Calculated properties

LDA run on magnesium sulfide (MgS) (space group #186), started as P63mc finished: calculated energy band gap = 3.09 eV
M06-SX run on Mo3 S2 Te6 Ti1 (space group #156), at 4.5 GPa finished: average DOS within approximately ±0.4 eV of the Fermi level = 0.152 states/eV per atom
LAK run on Nb2MoO6 (space group P-31m) (remark: doubtful: it includes the strain energy of another functional's geometry) finished: E_f = -2.36 eV/atom
PET-OMat-S (machine-learned potential) run on TiCo3B2 (space group P6/mmm) finished: lowest zone-center optical phonon frequency (negative if imaginary) = 87.95 cm-1
N12 run on Ge1 N1 Sc3 (space group #221) finished: bulk modulus = 126 GPa
r²SCAN run on Cu5Au5Sn2 (space group P2), at 5 GPa finished: calculated energy band gap = 0.00 eV
r²SCAN run on PbZrF6 (space group Cmme) (remark: doubtful: two programs disagree under PBEsol) finished: k (193 nm) = 0.258
r²SCAN run on Cl1 F1 Pb1, sheet finished: VBM depth below vacuum = 7.59 eV
r²SCAN run on Cd5 S1 Se1 Te3 (space group #160), R3m order with 7% unlike pairs finished: mass per unit volume = 5.501 g cm⁻³, ⟨dNN⟩ = 2.710 Å, length of lattice vector a = 4.485 Å, c-axis lattice parameter = 109.8 Å
PET-OMAD-S (machine-learned potential) run on Au2ZnGa3 (space group Pn-3m) finished: average volume per atom = 18.4 Å³/atom
HSEsol run on Nb2 Pt1 V1 (space group #131), spins alternating (001) planes finished: average volume per atom = 16.0 Å³/atom
r²SCAN run on Au2AlF5 (space group Immm) finished: average DOS within approximately ±0.2 eV of the Fermi level = 0.354 states/eV per atom
HSE06 run on Ag2 In2 S1 Te3 (space group #5) finished: calculated energy band gap = 1.03 eV
HSE06 run on Ag1 Au2 Sb1 (space group #123) finished: calculated energy band gap = 0.00 eV
MACE-MPA-0 (machine-learned potential) run on Ba1 K2 O4 Pt1 (space group #119) finished: E_f = -1.58 eV/atom
BLYP run on Sc4CSeS2 (space group Imma), Imma order with 46% unlike pairs finished: calculated energy band gap = 0.00 eV